DFT results

According to HSE06 on r2SCAN geometries, an O atom (bonded to 1 Ga and 2 Zn at 1.87 to 1.96 Å) in amorphous Ga-Zn oxide (Ga:Zn = 2:1) (defect-free, quenched sample 5) (remark: such values missed their lab check; a learned potential made the glass; the sign means little, as η is near 1) has a ¹⁷O quadrupolar coupling constant C_Q of -4.26 MHz.
According to HSE06 on r2SCAN geometries, an O atom (bonded to 2 Ga and 1 Zn at 1.82 to 1.95 Å) (the higher in coupling of 2 such) in gallium zinc oxide (amorphous, 1 Ga per 1 Zn) (quenched sample no. 6, free of defects) (remark: such values missed their lab check; a learned potential made the glass) has a ¹⁷O quadrupolar coupling constant C_Q of 6.54 MHz.
At the r2SCAN level, an O atom (bonded to 3 In and 1 Ga; 3.00 Å from the defect) at an O vacancy with one H 3.6 Å away (charge -1; as H on metal; the missing O was bonded to 3 In and 1 Ga; the metals nearest to the vacant site are Ga at 1.3 Å, In at 1.7 Å, In at 2.6 Å, In at 2.6 Å and In at 3.7 Å) in indium gallium oxide (amorphous, 3 In per 1 Ga) (remark: such values missed their lab check; a learned potential made the glass; metals trap two of the electrons, and in HSE06 such forms are almost never as stable as charge +1) shows a ¹⁷O quadrupolar coupling constant C_Q of 2.91 MHz and an asymmetry parameter of the nuclear quadrupole interaction of 0.10.
At the LAK on r2SCAN geometries level, an O atom (bonded to 3 Ga; 3.03 Å from the defect) at an O vacancy (charge +2; the missing O was bonded to 3 Ga; nearest metals Ga at 2.0 Å, Ga at 2.1 Å, Ga at 2.7 Å, Ga at 2.9 Å and Ga at 3.3 Å) in gallium zinc oxide (amorphous, 5 Ga per 1 Zn) (remark: such values missed their lab check; a learned potential made the glass; includes a lasting rearrangement of the glass) shows a ¹⁷O quadrupolar coupling constant C_Q of 4.71 MHz.
According to r2SCAN, an O atom (bonded to 3 In and 1 Zn; 2.72 Å from the defect) at an O vacancy with one H 3.5 Å away (charge -1; as H on metal; the missing O was bonded to 1 Ga and 3 Zn; the metals nearest to the vacant site are Zn at 1.5 Å, Ga at 1.7 Å, Zn at 2.0 Å, In at 3.3 Å and Ga at 3.5 Å) in non-crystalline In–Ga–Zn oxide with [In]:[Ga]:[Zn] = 3:2:1 (remark: such values missed their lab check; a learned potential made the glass; metals trap two of the electrons, and in HSE06 such forms are almost never as stable as charge +1) has a ¹⁷O quadrupolar coupling constant C_Q of -2.82 MHz and an asymmetry parameter of the nuclear quadrupole interaction of 0.69.
At the LAK on r2SCAN geometries level, an O atom (bonded to 2 In and 2 Zn; 3.90 Å from the defect) at interstitial H (charge -1; as a hydroxyl; nearest metals Zn at 2.3 Å, Zn at 2.5 Å, In at 2.6 Å, In at 2.6 Å and In at 2.8 Å) in indium zinc oxide (amorphous, 1 In per 2 Zn) (remark: such values missed their lab check; a learned potential made the glass; it may ionize in a larger cell; metals trap two of the electrons, and in HSE06 such forms are almost never as stable as charge +1; includes a lasting rearrangement of the glass) shows a ¹⁷O quadrupolar coupling constant C_Q of 2.56 MHz.
At the LAK on r2SCAN geometries level, an O atom (of a hydroxyl; neighbours In at 2.13 Å (which has 5 O), In at 2.16 Å (6 O); H at 0.986 Å; 0.99 Å from the defect) at interstitial H (charge -1; as a hydroxyl; nearest metals In at 2.4 Å, In at 2.5 Å, In at 2.7 Å, In at 2.9 Å and Ga at 3.2 Å) in non-crystalline In–Ga–Zn oxide with [In]:[Ga]:[Zn] = 10:1:1 (remark: such values missed their lab check; a learned potential made the glass; it may ionize in a larger cell; metals trap two of the electrons, and in HSE06 such forms are almost never as stable as charge +1; includes a lasting rearrangement of the glass) shows a ¹⁷O quadrupolar coupling constant C_Q of -4.51 MHz and an asymmetry parameter of the nuclear quadrupole interaction of 0.54.
At the LAK on r2SCAN geometries level, an O atom (bonded to 1 In and 2 Ga; 2.62 Å from the defect) at interstitial H (charge +1; as a hydroxyl; nearest metals Ga at 2.4 Å, Ga at 2.5 Å, In at 2.6 Å, In at 2.6 Å and In at 2.7 Å) in amorphous In-Ga oxide (In:Ga = 1:1) (remark: such values missed their lab check; a learned potential made the glass) shows a ¹⁷O quadrupolar coupling constant C_Q of 5.82 MHz.
At the HSE06 on r2SCAN geometries level, an O atom (bonded to 1 In, 1 Ga and 2 Zn; 3.36 Å from the defect) at interstitial H (charge +1; as a hydroxyl; nearest metals In at 2.7 Å, Zn at 2.9 Å, In at 3.0 Å, Zn at 3.0 Å and In at 3.0 Å) in amorphous In-Ga-Zn oxide (In:Ga:Zn = 2:2:1) (remark: such values missed their lab check; a learned potential made the glass; includes a lasting rearrangement of the glass) shows a ¹⁷O quadrupolar coupling constant C_Q of 3.43 MHz.
At the LAK on r2SCAN geometries level, an O atom (bonded to 1 In and 3 Ga; to 1 In and 2 Ga without the defect; 2.38 Å from the defect) at an O vacancy (charge 0; the missing O was bonded to 2 In and 2 Ga; nearest metals Ga at 1.0 Å, Ga at 2.2 Å, In at 2.2 Å, In at 2.8 Å and Ga at 3.2 Å) in indium gallium oxide (amorphous, 1 In per 5 Ga) (remark: such values missed their lab check; a learned potential made the glass) shows a ¹⁷O quadrupolar coupling constant C_Q of -2.69 MHz.
According to LAK on r2SCAN geometries, an O atom (bonded to 2 In and 1 Ga; 3.38 Å from the defect) at interstitial H (charge +1; as a hydroxyl; nearest metals Ga at 2.5 Å, In at 2.6 Å, Ga at 2.6 Å, In at 2.7 Å and In at 2.9 Å) in indium gallium oxide (amorphous, 1 In per 2 Ga) (remark: such values missed their lab check; a learned potential made the glass) has a ¹⁷O quadrupolar coupling constant C_Q of 4.04 MHz.
According to r2SCAN, an O atom (bonded to 4 Zn; 2.77 Å from the defect) at interstitial H (charge -1; as H on metal; nearest metals Zn at 1.6 Å, Zn at 1.9 Å, In at 2.2 Å, Zn at 3.0 Å and Zn at 3.1 Å) in indium zinc oxide (amorphous, 1 In per 3 Zn) (remark: such values missed their lab check; a learned potential made the glass; usually not the lowest form at this charge) has a ¹⁷O quadrupolar coupling constant C_Q of 1.69 MHz and an asymmetry parameter of the nuclear quadrupole interaction of 0.59.